First-principles data

trigonal Ba₂Li₆In (P3̄m1) | PET-OMat-S (machine-learned potential) | elastic constant C44: 4.45 GPa | Poisson's ratio (Hill average): 0.346 | longitudinal speed of sound in a polycrystal: 2.845 km/s | transverse speed of sound in a polycrystal: 1.381 km/s | elastic Debye temperature: 150.8 K
trigonal Ga₃Al₃P₄Sb₂ (P3m1) | DFT-PBEsol | elastic constant C44: 33.58 GPa | Poisson's ratio (Hill average): 0.274 | Vickers hardness (empirical estimate): 5.529 GPa | longitudinal speed of sound in a polycrystal: 5.454 km/s | transverse speed of sound in a polycrystal: 3.045 km/s | elastic Debye temperature: 354.7 K
Ru4Co5 (I4/mmm) | SevenNet-l3i5 (machine-learned potential) (remark: doubtful: it relaxed to a cell whose proportions differ from the given one's by over 8%) | elastic constant C44: 170.6 GPa | Poisson's ratio (Hill average): 0.360 | longitudinal speed of sound in a polycrystal: 5.540 km/s | transverse speed of sound in a polycrystal: 2.589 km/s | elastic Debye temperature: 378.2 K
trigonal TaSi₄C₅ (P3m1) | GFN1-xTB (tight binding) (remark: doubtful: the cell is unstable against strain in DFT) | elastic constant C44: 70.86 GPa | Poisson's ratio (Hill average): 0.275 | longitudinal speed of sound in a polycrystal: 7.955 km/s | transverse speed of sound in a polycrystal: 4.433 km/s | elastic Debye temperature: 645.6 K
tetragonal Co₄Mo₃ (I4/mmm) | EAM (force field) (remark: doubtful: it relaxed to a cell whose proportions differ from the given one's by over 8%) | elastic constant C44: 95.17 GPa | Poisson's ratio (Hill average): 0.323 | longitudinal speed of sound in a polycrystal: 5.242 km/s | transverse speed of sound in a polycrystal: 2.679 km/s | elastic Debye temperature: 376.7 K
rhombohedral InAlO₃ (R3c), with the lattice vectors of BiAlO₃ | DFT-r2SCAN | elastic constant C44: 67.94 GPa | Poisson's ratio (Hill average): 0.235 | longitudinal speed of sound in a polycrystal: 6.436 km/s | transverse speed of sound in a polycrystal: 3.788 km/s | elastic Debye temperature: 560.4 K
tetragonal Ni₃Au₄ (I4/mmm) | PET-OMat-S (machine-learned potential) | elastic constant C44: 57.93 GPa | Poisson's ratio (Hill average): 0.410 | longitudinal speed of sound in a polycrystal: 3.536 km/s | transverse speed of sound in a polycrystal: 1.379 km/s | elastic Debye temperature: 189.4 K
Ag2AuAl (P4/mmm) | MACE-MPA-0 (machine-learned potential) | elastic constant C44: 28.92 GPa | Poisson's ratio (Hill average): 0.394 | longitudinal speed of sound in a polycrystal: 3.331 km/s | transverse speed of sound in a polycrystal: 1.395 km/s | elastic Debye temperature: 182.1 K